First-principles data

crystal & symmetry & system & theory & remark & surface energy σ [J m-2] \\
\hline
KLi6TaO6 & R-3m & (10-11) surface & r2SCAN+rVV10 & may be polar & 1.17 \\
C15 CaPd$_2$ & - & (211) face & r2SCAN & - & 1.27 \\